Simulation summary

| formula | space group | case | method | average hole effective mass (HSE06) [m₀] |
|---|---|---|---|---|
| Mg2Al2GeTe3 | P2_1, monoclinic | carriers: holes | HSE06 with spin-orbit coupling where it matters, averaged at 300 K, over all directions | 0.66 |
| CdBeS2 | I-42d, tetragonal | - | HSE06 with spin-orbit coupling where it matters, averaged at 300 K, over all directions | 0.82 |
| AgGaSi3H2Br2Cl | C2/m, monoclinic | - | HSE06 with spin-orbit coupling where it matters, averaged at 300 K, over all directions | 0.56 |
| Ag2HfI2Cl4 | P2/c, monoclinic | carriers: holes | HSE06 with spin-orbit coupling where it matters, averaged at 300 K | 1.15 |
| InGaP2 | Pmc2_1, orthorhombic | - | HSE06 with spin-orbit coupling where it matters, averaged at 300 K, over all directions | 0.50 |
| ZnBeS2 | I-42d, tetragonal | - | HSE06 with spin-orbit coupling where it matters, averaged at 300 K, over all directions | 0.85 |
| Ca3Ge4S7 | R3 | carriers: holes | HSE06 with spin-orbit coupling where it matters, averaged at 300 K, over all directions | 0.88 |